r2SCAN on r2SCAN+rVV10 geometries predicts that a surface Ga atom (bonded to 3 O, and to N of the adsorbate; 1.4 Å below the adsorbate-free surface's top heavy atom) beside the adsorbed product of the step O-H* + O-Hf(NEtMe)3* → (O)2Hf(NEtMe)2* + HNEtMe (earlier: Hf(NEtMe)4 binds at O-H and loses NEtMe as HNEtMe) on amorphous InGaZnO4 with 6.9 OH per nm² (coverage 0.86 per nm²) (remark: one small patch, and a learned potential made the glass; the surface is metastable, as it has a lower form; the product may have lower forms) has a Bader charge on Ga in the ground state of 1.75 e and a final-state Bader charge of Ga, including the core-hole charge of 2.08 e.

rev-vdW-DF2 predicts that CH3OH* on Ir(111) at an acac precoverage of 3.1 nm⁻² (1.61 nm² cell, acac: acetylacetonate) (remark: the layer has a lower arrangement that the search missed; the search may have missed a lower arrangement of the layer) has a q_ads (Bader) of -0.02 e, a ΔΦ_ads of 0.03 eV and a largest harmonic frequency of the adsorbed species of 3529 cm-1.

HSE06 on r2SCAN+rVV10 geometries predicts that a vacuum-separated Hf0.5Zr0.5O2 (011) slab containing 8 cation planes and constructed from the non-centrosymmetric orthorhombic structure (space group Pca2_1) (P along c, Hf/Zr alternating planes, ε_biax = +1.5%, +P face covered by 1 OH⁻ and −P face by 1 H⁺ per 39 Å² cell) (remark: not checked against measurements; the bare film is only metastable; sensitive to the arrangement of H) has an ionisation energy change ΔIE from the bare film (bulk band-edge reference, two-face average) of 0.25 eV.

HSE06 on r2SCAN geometries gives an O atom (bonded to 1 Ga and 2 Zn at 1.83 to 1.96 Å) (the lower in coupling of 2 such) in a-Ga-Zn-O (cation ratio Ga:Zn = 1:2) (undefected host, quenched structure no. 7) (remark: such values missed their lab check; a learned potential made the glass; the sign means little, as η is near 1) a ¹⁷O C_Q of -3.93 MHz.

RPBE//rev-vdW-DF2 predicts that CH3CCHC(CH2)O adsorbed on the Al-terminated Ni2Al3(10-11) surface (remark: the same calculation in rev-vdW-DF2 missed its lab check) has an E_f [CH4(g)/H2O(g)/H2(g) reference] of 5.15 eV.

HISS gives an In vacancy near the interface of pseudomorphic In0.5Ga0.5As on InP(001) (8.1 Å into the In0.5Ga0.5As from interface 1, at a site bonded to 4 As, Fermi level at the VBM of In0.5Ga0.5As, against tetragonal In) (remark: one site in one model; the defect moves or rebonds away from this site; not converged with the cell's size; a hybrid's energy for a metal is a doubtful reference; not checked against measurements) a formation energy of the defect with charge q = +1 of 3.34 eV.

r2SCAN+rVV10 gives the band of the symmetric Si-H stretch of SiH3 bonded to Si (one mode per cell) at the reacting site after the step SiH3Cl(g) → SiH3* + Cl* (at the two atoms of one dimer (bare Si and bare Si)) on Si(001)-2×1 with all other surface sites capped by H (2.4 nm² surface cell) (remark: not checked against measurements; the product may have lower forms) an IR intensity per cell with the field normal to the surface of 16 km/mol.

B2GP-PLYP-D3(BJ)//ωB97X-D3(BJ) predicts that the gas-phase dissociative electron attachment e⁻ + Cr(CO)4(CNMe) → Cr(CO)4 + CNMe⁻ (as loosely held pieces) (CNMe: methyl isocyanide) (remark: not checked against measurements) has a thermodynamic threshold energy at 0 K of 2.29 eV.

DFT (PBEsol) gives a single Mo adatom on the Ta_0.75Mn_0.25 top layer of Ta(110) (remark: not checked against measurements; the clean slab's structure differs between functionals; the added element's arrangement is assumed) a hopping barrier along the easiest diffusion direction of 1.811 eV and an adatom–surface atom exchange barrier, Eex of 0.403 eV.

r2SCAN meta-GGA gives V_O with 2 N substituting for 2 adjacent O, near the amorphous Al2O3/amorphous InGaZn4O7 interface (0.1 Å into the a-Al2O3 from interface 1) (remark: one site in one model; a metastable level in HSE06; the glass itself may hold the carrier; involves a charge at which two N have bonded as N2 or its anion; the defect moves or rebonds away from this site; includes a wider rearrangement of the stack; the same calculation in HSE06 missed its lab check) a defect level (+3/+2) above EV of a-InGaZn4O7 of 1.14 eV.

DD-PBE0 on HSE06 geometries gives Ti on Y's site in cubic Y2O3 (Ia-3) (charge 0, spin 1/2, on the Y site with 6 O at a mean 2.28 Å, about S6 symmetry, nucleus: Y with 6 O at 2.25 to 2.32 Å, 3.46 Å from the atom with the most spin, mean of 6 alike) (remark: hardly checked against measurements for such a metal; the isotropic part lacks core polarization) an A_iso(⁸⁹Y) of -1.06 MHz and an A_dip(⁸⁹Y) (A∥ = A_iso + 2A_dip) of -0.10 MHz.

r2SCAN+rVV10//rev-vdW-DF2 gives the surface reaction AlH3F* → AlH3* + F* on aluminum-terminated D023-ZrAl3(110) (remark: the same calculation in rev-vdW-DF2 missed its lab check) a transition-state energy relative to the adsorbed reactant of 0.20 eV.